DFT results

rhombohedral Ga2Al2N3P (space group R3m, #160), Al-site Sc (3-fold site), 1 in 8 / HSE06 / electronic DOS in a window of about ±0.4 eV centered on the Fermi energy 0.043 states/eV per atom
rhombohedral CaZrO3 (space group R-3, #148) / PBEsol / CBM effective mass 1.82 m_e
tetragonal Pt4NiAu(101) slab (space group P4/mmm, #123), 10.7 Å film / HSE06 (remark: doubtful: it includes the strain energy of another functional's geometry) / surface energy γ 1.53 J m⁻²
trigonal AlSiCN (space group P3m1, #156), Si-site Bi, 1 in 18 / HSE06 / theoretical largest spacing between adjacent energy levels near the Fermi level 2.301 eV / theoretical highest occupied to lowest unoccupied eigenvalue gap 0.878 eV / total spin moment m_s of the cell 1 μ_B / maximum site-projected spin moment 0.217 μ_B
monoclinic InGa3Al3N7 (space group Cm, #8) / PBEsol / CBM effective mass 0.21 m_e
Rb4PbBr6 (space group R-3c), Se substituting for Br, 8.33% Se / LDA / total spin moment m_s of the cell 1 μ_B / maximum site-projected spin moment 0.560 μ_B
2H β-CuCNS, Cu-site Al, 1 in 18 / r²SCAN / total spin moment m_s of the cell 2 μ_B / maximum site-projected spin moment 0.075 μ_B
cubic TaRuCoGa (space group F-43m, #216) / PBEsol / net magnetization 0.24 μB/atom
cubic MgRuIrGe (space group F-43m, #216), Mg-site Sn, 1 in 8 / PBEsol (remark: doubtful) / substitution energy E_sub 0.34 eV
monoclinic Ca2VMnO7 (space group Cm, #8), neutral O monovacancy (site 4 of 5), 33-atom cell / r2SCAN+rVV10 / total spin moment m_s of the cell 8 μ_B / maximum site-projected spin moment 2.364 μ_B
rhombohedral YSc4Al3N8 (space group R3m, #160), N-site As (site 7 of 8), 12.5% As / r²SCAN / lattice constant a 3.137 angstrom / cell length c 65.17 angstrom / average nearest-neighbor distance at the 6-coordinate dopant site 2.723 angstrom / ΔV_atom/V_atom 9.121 %
triclinic Au5BiS4 (space group P-1, #2) / PBEsol / volume 22.2 Å³/atom
triclinic Sr2Ga6Al7Si (space group P1, #1), far pair / PBEsol / electronic DOS in a window of about ±0.4 eV centered on the Fermi energy 0.296 states/eV per atom / pair interaction energy (negative = attractive) 0.001 eV
tetragonal Fe4Ni5 (space group I4/mmm, #139) / HSE06 / theoretical band gap 0.00 eV
cubic NaMoF6(001) slab (space group Fm-3m, #225), 8.4 Å film / SOGGA / net magnetization 0.12 μB/atom
orthorhombic Ni5CuGe2 (space group Pbam, #55), neutral Ni antisite on the Cu site, 32-atom cell / PBEsol / electronic DOS in a window of about ±0.4 eV centered on the Fermi energy 0.496 states/eV per atom
orthorhombic OsCl4 (space group Cmmm, #65), Os-site Bi, 1 in 6 / LDA (remark: doubtful: it includes the strain energy of another functional's geometry) / substitution energy E_sub -1.58 eV
tetragonal Ti3Ru2Fe (space group P4/mmm, #123), Ru-site Mn, 12.5% Mn / r2SCAN+rVV10 (remark: doubtful: the average over energy may be far from the value at the Fermi level itself, and can even change the other way) / electronic DOS in a window of about ±0.4 eV centered on the Fermi energy 0.279 states/eV per atom
trigonal CdZnTe2 (space group P3m1, #156), Zn-site Hg, 1 in 9 / r2SCAN+rVV10 / substitution energy E_sub 0.67 eV
RuTlF6 (space group R-3m), (11-20) surface, 11.6 Å film / r²SCAN / net magnetization 0.38 μB/atom
orthorhombic BaSrGe2 (space group Pmc21, #26) / PET-MAD-S 1.6 (machine-learned potential) / lowest ω_opt(Γ) (< 0 if imaginary) 59.26 1/cm
orthorhombic Ag2BiSbO2S2 (space group Imma, #74) / r2SCAN+D3(BJ) / CBM effective mass 0.30 m_e
orthorhombic Cu2CdSiS2Se2(110) slab (space group Fmm2, #42), 5.5 Å film / r²SCAN / ionization potential 5.93 eV
CdAt2, neutral At antisite on the Cd site in a sheet, 36-atom cell / HSE12 / ionization potential 6.13 eV
BaAg3In, (100) thin film, about 8 Å thick, with Au for the outermost Ag / r²SCAN / work function 3.57 eV
tetragonal Ca3Mg4Sc (space group P4/mmm, #123), Ca-site Na (next to 5 Ca, 8 Mg and 1 Sc), 1 in 12 / r²SCAN / electronic DOS in a window of about ±0.4 eV centered on the Fermi energy 0.813 states/eV per atom
rhombohedral Cd3HgS2Se2 (space group R3m, #160) / N12 (remark: doubtful: it includes the strain energy of another functional's geometry) / E_f -0.42 eV/atom
tetragonal PbTiO3, Ti-site Cu, 1 in 8 / r2SCAN+rVV10 (remark: doubtful: the moment doesn't fit the electron count, so bands are partly filled on this k-mesh) / total spin moment m_s of the cell 2.852 μ_B / maximum site-projected spin moment 1.013 μ_B
triclinic Ga8Te3Se4S (space group P1, #1), Se-site As (site 3 of 4), 1 in 8 / TASK (remark: doubtful: the moment doesn't fit the electron count, so bands are partly filled on this k-mesh) / theoretical largest spacing between adjacent energy levels near the Fermi level 1.110 eV / theoretical highest occupied to lowest unoccupied eigenvalue gap 0.000 eV
monoclinic NpSi2 (space group C2/c, #15) / PBEsol / electronic DOS in a window of about ±0.4 eV centered on the Fermi energy 1.821 states/eV per atom / maximum site-projected spin moment 3.307 μ_B
KYRuH6 (space group F-43m), Rb substituting for K, 1 in 8 / r²SCAN / theoretical largest spacing between adjacent energy levels near the Fermi level 2.527 eV / theoretical highest occupied to lowest unoccupied eigenvalue gap 2.527 eV
Pt3SeTe5 (space group P31m), (10-10) surface, 6.0 Å film / SG4 / work function 4.96 eV